Simulation summary

According to HSE06 with spin–orbit coupling, electrons in rhombohedral CdGa₄As₄S (R3m, rhombohedral) has a S (900 K, doping 1e+18 cm⁻³) of -323 μV/K, a S (900 K, doping 1e+19 cm⁻³) of -157 μV/K and a S (900 K, doping 1e+20 cm⁻³) of -104 μV/K.